Simulation summary

Calculations on RuTaP (F-43m) with LAK yield a harmonic mean of the directional hole effective masses of 0.639 m_0.
With r2SCAN, we obtain for Ga2ZnSeS3 (Cm) (remark: doubtful) a harmonic mean of the directional hole effective masses of 0.459 m_0.
With PBEsol, we obtain for Pb4S2SeTe (R3m) (remark: doubtful) a harmonic mean of the directional hole effective masses of 0.106 m_0.
Calculations on NaGeP (R3m) with r2SCAN yield a harmonic mean of the directional hole effective masses of 0.449 m_0.
Calculations on MnCd2S3 (P6_3mc) with r2SCAN+rVV10 (remark: not the ground state) yield a harmonic mean of the directional hole effective masses of 0.579 m_0 and a largest local magnetic moment (spin contribution) of 4.419 μB.
With PBEsol, we obtain for Sn2ZnMg3O8 (R-3m) (remark: doubtful) a harmonic mean of the directional hole effective masses of 1.898 m_0.
With r2SCAN+D3(BJ), we obtain for HfCdAu2Se2Te2 (Fmm2) a harmonic mean of the directional hole effective masses of 0.482 m_0.
With LDA, we obtain for Al4P2AsSb (Pmm2) a harmonic mean of the directional hole effective masses of 0.359 m_0 and a frequency of the highest optical mode at Γ in the computed cell of 407.2 cm^-1.
With vdW-DF3-opt1, we obtain for Mg4CsSb3 (P4/mmm) a harmonic mean of the directional hole effective masses of 0.416 m_0.
With PBEsol, we obtain for Be2Cd2SeS3 (Pm) (remark: doubtful) a harmonic mean of the directional hole effective masses of 0.480 m_0.
Calculations on BeCd4S4Se (R3m) with r2SCAN yield a harmonic mean of the directional hole effective masses of 0.429 m_0.
Calculations on HgBeS2 (R3m) with PBEsol yield a harmonic mean of the directional hole effective masses of 0.332 m_0, a GH of 28.71 GPa, a VRH Young's modulus of 75.79 GPa, a Hill-averaged Poisson ratio of 0.320 and a speed of sound (longitudinal, polycrystalline) of 4.288 km/s.
Calculations on Al3As2Sb (Pmn2_1) with PBEsol yield a harmonic mean of the directional hole effective masses of 0.304 m_0, a GH of 35.42 GPa, a VRH Young's modulus of 89.86 GPa, a Hill-averaged Poisson ratio of 0.269 and a theoretical Vickers hardness (Hv, empirical model) of 5.348 GPa.
Calculations on MgMoO4 (magnesium molybdate) (I4_1/a) with vdW-DF3-opt2 (remark: doubtful) yield a harmonic mean of the directional hole effective masses of 1.806 m_0.
Calculations on IrCdRbBr5Cl (P1) with PBEsol (remark: doubtful) yield a harmonic mean of the directional hole effective masses of 2.260 m_0.
With PBEsol, we obtain for NaBSiS4 (I-4) a harmonic mean of the directional hole effective masses of 0.701 m_0, a GH of 17.87 GPa, a VRH Young's modulus of 47.18 GPa, a stiffness matrix element C11 of 81.85 GPa and a stiffness matrix element C12 of 25.14 GPa.